Relaxed structures from a DFT study of TaN (P-62m); ε-phase structure, in shear on (01-10) along [0001]

They can include metastable forms, forms that only their symmetry keeps from distorting, and reference structures, such as a clean host or a free molecule. Many lattices were held, and may come from another functional.

The crystal (TaN), relaxed in r2SCAN with its shear strain held at 1.4% and its other strains free:
{"group": "C2", "cell": {"a": 9.01, "b": 5.201, "c": 2.909, "beta": 90.8}, "sites": [["N", "2a", 0, 0.3924, 0], ["N", "4c", 0.1962, 0.8038, 0.9993], ["Ta", "2a", 0, 0, 0], ["Ta", "4c", 0.1667, 0.5, 0.5]]}

The crystal (TaN), relaxed in r2SCAN with its shear strain held at 3.5% and its other strains free:
{"group": "C2", "cell": {"a": 9.022, "b": 5.201, "c": 2.909, "beta": 92.0}, "sites": [["N", "2a", 0, 0.3923, 0], ["N", "4c", 0.1961, 0.8038, 0.9982], ["Ta", "2a", 0, 0.9999, 0], ["Ta", "4c", 0.1667, 0.5001, 0.5]]}

The crystal (TaN), relaxed in r2SCAN with its shear strain held at 7% and its other strains free:
{"group": "C2", "cell": {"a": 9.063, "b": 5.2, "c": 2.911, "beta": 93.99}, "sites": [["N", "2a", 0, 0.3917, 0], ["N", "4c", 0.1957, 0.8039, 0.9965], ["Ta", "2a", 0, 0.9996, 0], ["Ta", "4c", 0.1669, 0.5004, 0.4998]]}

The crystal (TaN), relaxed in r2SCAN with its shear strain held at 10.5% and its other strains free:
{"group": "C2", "cell": {"a": 9.13, "b": 5.198, "c": 2.913, "beta": 95.95}, "sites": [["N", "2a", 0, 0.3907, 0], ["N", "4c", 0.195, 0.8041, 0.9948], ["Ta", "2a", 0, 0.9991, 0], ["Ta", "4c", 0.1672, 0.5009, 0.4994]]}

The crystal (TaN), relaxed in r2SCAN with its shear strain held at 14% and its other strains free:
{"group": "C2", "cell": {"a": 9.224, "b": 5.194, "c": 2.917, "beta": 97.86}, "sites": [["N", "2a", 0, 0.3895, 0], ["N", "4c", 0.1941, 0.8043, 0.9934], ["Ta", "2a", 0, 0.9984, 0], ["Ta", "4c", 0.1677, 0.5017, 0.4985]]}

The crystal (TaN), relaxed in r2SCAN with its shear strain held at 17.5% and its other strains free:
{"group": "C2", "cell": {"a": 9.342, "b": 5.186, "c": 2.922, "beta": 99.72}, "sites": [["N", "2a", 0, 0.3883, 0], ["N", "4c", 0.193, 0.8044, 0.9924], ["Ta", "2a", 0, 0.9976, 0], ["Ta", "4c", 0.1682, 0.5026, 0.497]]}

The crystal (TaN), relaxed in r2SCAN with its shear strain held at 21% and its other strains free:
{"group": "C2", "cell": {"a": 9.48, "b": 5.178, "c": 2.928, "beta": 101.51}, "sites": [["N", "2a", 0, 0.3872, 0], ["N", "4c", 0.1916, 0.8043, 0.9916], ["Ta", "2a", 0, 0.9969, 0], ["Ta", "4c", 0.1691, 0.5037, 0.4949]]}

The crystal (TaN), relaxed in r2SCAN with its shear strain held at 28% and its other strains free:
{"group": "C2", "cell": {"a": 9.818, "b": 5.149, "c": 2.939, "beta": 104.89}, "sites": [["N", "2a", 0, 0.3861, 0], ["N", "4c", 0.1879, 0.804, 0.9863], ["Ta", "2a", 0, 0.9964, 0], ["Ta", "4c", 0.1716, 0.5047, 0.488]]}

The crystal (TaN), relaxed in r2SCAN with its shear strain held at 31.5% and its other strains free:
{"group": "C2", "cell": {"a": 10.004, "b": 5.126, "c": 2.941, "beta": 106.48}, "sites": [["N", "2a", 0, 0.3869, 0], ["N", "4c", 0.186, 0.8053, 0.9716], ["Ta", "2a", 0, 0.997, 0], ["Ta", "4c", 0.1753, 0.5028, 0.4766]]}

The crystal (TaN), relaxed in r2SCAN with its shear strain held at 24.5% and its other strains free:
{"group": "C2", "cell": {"a": 9.643, "b": 5.164, "c": 2.932, "beta": 103.23}, "sites": [["N", "2a", 0, 0.3862, 0], ["N", "4c", 0.1899, 0.8044, 0.9888], ["Ta", "2a", 0, 0.9965, 0], ["Ta", "4c", 0.1703, 0.5042, 0.4913]]}

The crystal (TaN), relaxed in PBEsol with its shear strain held at 1.4% and its other strains free:
{"group": "C2", "cell": {"a": 8.977, "b": 5.182, "c": 2.896, "beta": 90.8}, "sites": [["N", "2a", 0, 0.3933, 0], ["N", "4c", 0.1966, 0.8034, 0.9991], ["Ta", "2a", 0, 0, 0], ["Ta", "4c", 0.1667, 0.5, 0.5]]}

The crystal (TaN), relaxed in PBEsol with its shear strain held at 3.5% and its other strains free:
{"group": "C2", "cell": {"a": 8.989, "b": 5.182, "c": 2.896, "beta": 92.0}, "sites": [["N", "2a", 0, 0.3931, 0], ["N", "4c", 0.1965, 0.8034, 0.9977], ["Ta", "2a", 0, 0.9999, 0], ["Ta", "4c", 0.1668, 0.5001, 0.5]]}

The crystal (TaN), relaxed in PBEsol with its shear strain held at 7% and its other strains free:
{"group": "C2", "cell": {"a": 9.029, "b": 5.181, "c": 2.898, "beta": 93.99}, "sites": [["N", "2a", 0, 0.3923, 0], ["N", "4c", 0.1962, 0.8036, 0.9953], ["Ta", "2a", 0, 0.9995, 0], ["Ta", "4c", 0.1669, 0.5004, 0.4999]]}

The crystal (TaN), relaxed in PBEsol with its shear strain held at 10.5% and its other strains free:
{"group": "C2", "cell": {"a": 9.097, "b": 5.178, "c": 2.9, "beta": 95.95}, "sites": [["N", "2a", 0, 0.3913, 0], ["N", "4c", 0.1956, 0.8039, 0.9933], ["Ta", "2a", 0, 0.9989, 0], ["Ta", "4c", 0.1672, 0.501, 0.4992]]}

The crystal (TaN), relaxed in PBEsol with its shear strain held at 14% and its other strains free:
{"group": "C2", "cell": {"a": 9.189, "b": 5.174, "c": 2.904, "beta": 97.86}, "sites": [["N", "2a", 0, 0.39, 0], ["N", "4c", 0.1947, 0.8042, 0.9914], ["Ta", "2a", 0, 0.9981, 0], ["Ta", "4c", 0.1677, 0.5018, 0.498]]}

The crystal (TaN), relaxed in PBEsol with its shear strain held at 17.5% and its other strains free:
{"group": "C2", "cell": {"a": 9.31, "b": 5.166, "c": 2.907, "beta": 99.71}, "sites": [["N", "2a", 0, 0.3887, 0], ["N", "4c", 0.1935, 0.8046, 0.9897], ["Ta", "2a", 0, 0.9973, 0], ["Ta", "4c", 0.1683, 0.5024, 0.4963]]}

The crystal (TaN), relaxed in PBEsol with its shear strain held at 21% and its other strains free:
{"group": "C2", "cell": {"a": 9.451, "b": 5.157, "c": 2.911, "beta": 101.5}, "sites": [["N", "2a", 0, 0.3873, 0], ["N", "4c", 0.1921, 0.8049, 0.9874], ["Ta", "2a", 0, 0.9964, 0], ["Ta", "4c", 0.1693, 0.5033, 0.4932]]}

The crystal (TaN), relaxed in PBEsol with its shear strain held at 28% and its other strains free:
{"group": "C2", "cell": {"a": 9.789, "b": 5.128, "c": 2.919, "beta": 104.88}, "sites": [["N", "2a", 0, 0.3847, 0], ["N", "4c", 0.1891, 0.8062, 0.9777], ["Ta", "2a", 0, 0.9945, 0], ["Ta", "4c", 0.1726, 0.5042, 0.4819]]}

The crystal (TaN), relaxed in PBEsol with its shear strain held at 24.5% and its other strains free:
{"group": "C2", "cell": {"a": 9.613, "b": 5.145, "c": 2.914, "beta": 103.22}, "sites": [["N", "2a", 0, 0.3857, 0], ["N", "4c", 0.1907, 0.8055, 0.9832], ["Ta", "2a", 0, 0.9954, 0], ["Ta", "4c", 0.1708, 0.5039, 0.4882]]}

The crystal (TaN), relaxed in RPBE with its shear strain held at 1.4% and its other strains free:
{"group": "C2", "cell": {"a": 9.1, "b": 5.253, "c": 2.936, "beta": 90.8}, "sites": [["N", "2a", 0, 0.392, 0], ["N", "4c", 0.196, 0.804, 0.9992], ["Ta", "2a", 0, 0, 0], ["Ta", "4c", 0.1667, 0.5, 0.5]]}

The crystal (TaN), relaxed in RPBE with its shear strain held at 3.5% and its other strains free:
{"group": "C2", "cell": {"a": 9.111, "b": 5.252, "c": 2.937, "beta": 92.0}, "sites": [["N", "2a", 0, 0.3919, 0], ["N", "4c", 0.1959, 0.804, 0.9981], ["Ta", "2a", 0, 0.9999, 0], ["Ta", "4c", 0.1667, 0.5001, 0.5]]}

The crystal (TaN), relaxed in RPBE with its shear strain held at 7% and its other strains free:
{"group": "C2", "cell": {"a": 9.152, "b": 5.252, "c": 2.939, "beta": 93.99}, "sites": [["N", "2a", 0, 0.3912, 0], ["N", "4c", 0.1956, 0.8042, 0.9961], ["Ta", "2a", 0, 0.9996, 0], ["Ta", "4c", 0.1669, 0.5005, 0.4998]]}

The crystal (TaN), relaxed in RPBE with its shear strain held at 10.5% and its other strains free:
{"group": "C2", "cell": {"a": 9.22, "b": 5.249, "c": 2.941, "beta": 95.95}, "sites": [["N", "2a", 0, 0.3904, 0], ["N", "4c", 0.1948, 0.8043, 0.9946], ["Ta", "2a", 0, 0.9993, 0], ["Ta", "4c", 0.1673, 0.5009, 0.4994]]}

The crystal (TaN), relaxed in RPBE with its shear strain held at 14% and its other strains free:
{"group": "C2", "cell": {"a": 9.31, "b": 5.245, "c": 2.946, "beta": 97.86}, "sites": [["N", "2a", 0, 0.3893, 0], ["N", "4c", 0.1939, 0.8044, 0.9934], ["Ta", "2a", 0, 0.9987, 0], ["Ta", "4c", 0.1678, 0.5016, 0.4983]]}

The crystal (TaN), relaxed in RPBE with its shear strain held at 17.5% and its other strains free:
{"group": "C2", "cell": {"a": 9.43, "b": 5.237, "c": 2.951, "beta": 99.72}, "sites": [["N", "2a", 0, 0.3881, 0], ["N", "4c", 0.1928, 0.8044, 0.9924], ["Ta", "2a", 0, 0.9979, 0], ["Ta", "4c", 0.1684, 0.5025, 0.4968]]}

The crystal (TaN), relaxed in RPBE with its shear strain held at 21% and its other strains free:
{"group": "C2", "cell": {"a": 9.574, "b": 5.226, "c": 2.957, "beta": 101.51}, "sites": [["N", "2a", 0, 0.3868, 0], ["N", "4c", 0.1914, 0.8044, 0.9911], ["Ta", "2a", 0, 0.9971, 0], ["Ta", "4c", 0.1691, 0.5036, 0.4945]]}

The crystal (TaN), relaxed in RPBE with its shear strain held at 28% and its other strains free:
{"group": "C2", "cell": {"a": 9.913, "b": 5.197, "c": 2.972, "beta": 104.89}, "sites": [["N", "2a", 0, 0.3854, 0], ["N", "4c", 0.1877, 0.8041, 0.9866], ["Ta", "2a", 0, 0.9963, 0], ["Ta", "4c", 0.1716, 0.505, 0.4875]]}

The crystal (TaN), relaxed in RPBE with its shear strain held at 31.5% and its other strains free:
{"group": "C2", "cell": {"a": 10.092, "b": 5.177, "c": 2.98, "beta": 106.5}, "sites": [["N", "2a", 0, 0.3863, 0], ["N", "4c", 0.1854, 0.804, 0.9792], ["Ta", "2a", 0, 0.9971, 0], ["Ta", "4c", 0.1738, 0.5043, 0.4823]]}

The crystal (TaN), relaxed in RPBE with its shear strain held at 24.5% and its other strains free:
{"group": "C2", "cell": {"a": 9.736, "b": 5.214, "c": 2.963, "beta": 103.23}, "sites": [["N", "2a", 0, 0.3858, 0], ["N", "4c", 0.1897, 0.8045, 0.9887], ["Ta", "2a", 0, 0.9965, 0], ["Ta", "4c", 0.1703, 0.5044, 0.4911]]}
